Within r2SCAN meta-GGA, the Sb-doped (10-12)[1-210] symmetric tilt GB in hcp Ru (substituting for Ru 1.3 Å from the boundary plane, one solute atom per 0.69 nm²) (remark: this method missed its lab check) is found to have a segregation energy from a substitutional site in bulk Ru (negative if bound) of -0.20 eV.